BaCuO₆Se₂(1 0 0) surface (#31), Se-terminated, with O beneath, from the bulk band edges / r2SCAN / conduction band minimum below the vacuum level: 3.83 eV